Within DFT (PBEsol), FeRu$_3$Sc$_4$(100) surface in I4/mmm, tetragonal (11.2 Å thick) is found to have a net moment of 0.27 μB/atom. The (001) surface of moly disilicide (MoSi$_2$) in Pnma, orthorhombic (8.4 Å thick) was studied in DFT (PBEsol), where its surface energy equals 2.88 J/m2. Sn$_3$K$_2$Te$_5$(100) surface in C2/m, monoclinic (13.6 Å thick) was studied in DFT (r2SCAN), where its ionization energy equals 3.88 eV. Within DFT (PBEsol), Co$_2$CaSb$_2$(100) surface in I4/mmm, tetragonal (8.5 Å thick) is found to have a calculated band gap of 0.00 eV. The (101) surface of TiTa4Mo5 in P4/mmm (9.4 Å film) was studied in DFT (r2SCAN), where its surface energy equals 3.14 J/m2. Within optPBE-vdW, the neutral Se self-interstitial ($\mathrm{Se_{i}}$) in La$_3$CaSe$_4$ in Cmmm, orthorhombic (relative to the pure elements, supercell of 32 atoms) (remark: doubtful: it includes the strain energy of another functional's geometry) is found to have a defect formation energy of 0.98 eV. The (010) surface of In4AlAs3Sb2 in Cm (6.5 Å film) was studied in DFT-LDA, where its ionization energy equals 5.02 eV. Within DFT-LDA, Ga$_6$Ag in P4/mmm, tetragonal is found to have a density of states within about 0.4 eV of the Fermi level of 0.352 states/eV per atom. A Cr atom occupying a W lattice site (CrW) in Al$_3$Co$_3$WTi in P-4m2, tetragonal (1/4 substitution) was studied in DFT (PBEsol), where its substitution energy equals -0.04 eV. TiMo2Si6 in C222 was studied in r2SCAN-L, where its calculated band gap equals 0.00 eV. Within DFT (r2SCAN), a Ru atom occupying a Ti lattice site (RuTi) in geikielite (magnesium titanium trioxide) (1/14 substitution) is found to have a substitution energy of 7.40 eV. MgSc2In in Pmmm was studied in PET-OMat-S (machine-learned potential), where its bulk modulus equals 57 GPa.